First-principles data

- MgInCrO4 [P4122]: r2SCAN+U electron density of states mass 0.39 m_e, effective density of conduction states at 300 K 6.2e+18 per cm³, distance to the next conduction band of its spin 0.82 eV, hole mass 19 m_e, hole density of states mass 14 m_e, effective density of valence states at 300 K 1.4e+21 per cm³
- LaGdO₂Br₂ [P4mm, #99]: r2SCAN+rVV10 electron density of states mass 17 m_e, effective density of conduction states at 300 K 1.8e+21 per cm³, distance to the next conduction band of its spin 0.00 eV, hole mass 1.8 m_e, hole density of states mass 5.3 m_e, effective density of valence states at 300 K 3.1e+20 per cm³
- adamite (Zn₂(AsO₄)(OH)): DFT (r2SCAN) electron density of states mass 0.37 m_e, effective density of conduction states at 300 K 5.6e+18 per cm³, distance to the next conduction band 2.16 eV, hole mass 2.4 m_e, hole density of states mass 4.9 m_e, effective density of valence states at 300 K 2.7e+20 per cm³
- cesium zinc manganese chloride (CsZnMnCl₅) [C2/c, #15]: r2SCAN+U+rVV10 electron density of states mass 0.51 m_e, effective density of conduction states at 300 K 9.3e+18 per cm³, distance to the next conduction band of its spin 0.41 eV, hole mass 6.0 m_e, hole density of states mass 6.5 m_e, effective density of valence states at 300 K 4.2e+20 per cm³
- alpha-Bi₅O₇I: r2SCAN+rVV10 electron density of states mass 1.4 m_e, effective density of conduction states at 300 K 4e+19 per cm³, distance to the next conduction band 0.00 eV, hole mass 1.7 m_e, hole density of states mass 2.3 m_e, effective density of valence states at 300 K 8.8e+19 per cm³
- lanthanum yttrium telluride (La₃YTe₆) [Pnnm, #58]: r2SCAN+rVV10 electron density of states mass 0.40 m_e, effective density of conduction states at 300 K 6.5e+18 per cm³, distance to the next conduction band 0.17 eV, hole mass 0.41 m_e, hole density of states mass 0.45 m_e, effective density of valence states at 300 K 7.7e+18 per cm³
- barium vanadium oxide (BaVO₃) [Cm, #8]: r2SCAN+U electron density of states mass 1.1 m_e, effective density of conduction states at 300 K 2.9e+19 per cm³, distance to the next conduction band of its spin 0.19 eV, distance to the conduction bottom of the other spin 0.11 eV, hole mass 2.6 m_e, hole density of states mass 5.0 m_e
- DyNi(SO4)(OH)3 [Pnma]: r2SCAN+U electron density of states mass 27 m_e, effective density of conduction states at 300 K 3.4e+21 per cm³, distance to the next conduction band of its spin 0.00 eV, hole mass 10 m_e, hole density of states mass 11 m_e, effective density of valence states at 300 K 9.2e+20 per cm³
- Ba(VO)2(PO4)2 [P21/c]: r2SCAN+U electron density of states mass 11 m_e, effective density of conduction states at 300 K 9.3e+20 per cm³, distance to the next conduction band of its spin 0.00 eV, hole density of states mass 20 m_e, effective density of valence states at 300 K 2.2e+21 per cm³, distance to the next valence band of its spin 0.00 eV
- CaZnAsI [R-3m, #166]: r2SCAN+rVV10 electron density of states mass 0.46 m_e, effective density of conduction states at 300 K 7.9e+18 per cm³, distance to the next conduction band 1.05 eV, hole mass 0.72 m_e, hole density of states mass 1.7 m_e, effective density of valence states at 300 K 5.6e+19 per cm³
- C₈H₄O₆U [C2/c, #15]: r2SCAN+rVV10 electron density of states mass 42 m_e, effective density of conduction states at 300 K 6.7e+21 per cm³, distance to the next conduction band 0.00 eV, hole mass 2.0 m_e, hole density of states mass 2.6 m_e, effective density of valence states at 300 K 1.1e+20 per cm³
- strontium aluminum molybdenum oxide (Sr₂AlMoO₆) [I4/mmm, #139]: r2SCAN+U electron density of states mass 2.4 m_e, effective density of conduction states at 300 K 9.2e+19 per cm³, distance to the next conduction band of its spin 0.13 eV, hole mass 2.4 m_e, hole density of states mass 3.4 m_e, effective density of valence states at 300 K 1.6e+20 per cm³
- MgCl₂·10H₂O [C2/m, #12]: r2SCAN+rVV10 electron density of states mass 0.46 m_e, effective density of conduction states at 300 K 7.8e+18 per cm³, distance to the next conduction band 2.63 eV, hole mass 6.0 m_e, hole density of states mass 11 m_e, effective density of valence states at 300 K 9.7e+20 per cm³
- ZnPt(NH₃)₄(C₂O₄)₂·4H₂O [Immm, #71]: r2SCAN+rVV10 electron density of states mass 14 m_e, effective density of conduction states at 300 K 1.3e+21 per cm³, distance to the next conduction band 0.05 eV, hole mass 8.9 m_e, hole density of states mass 13 m_e, effective density of valence states at 300 K 1.1e+21 per cm³
- rubidium lead nickel fluoride (Rb₂PbNiF₆) [Fm-3m, #225]: r2SCAN+U electron density of states mass 5.9 m_e, effective density of conduction states at 300 K 3.6e+20 per cm³, distance to the next conduction band of its spin 0.00 eV, hole mass 1.6 m_e, hole density of states mass 3.1 m_e, effective density of valence states at 300 K 1.4e+20 per cm³
- potassium nickel rhodium bromide (KNiRhBr₆) [P312, #149]: r2SCAN+U+rVV10 electron density of states mass 7.1 m_e, effective density of conduction states at 300 K 4.7e+20 per cm³, distance to the next conduction band of its spin 0.06 eV, distance to the conduction bottom of the other spin 0.03 eV, hole mass 7.5 m_e, hole density of states mass 9.8 m_e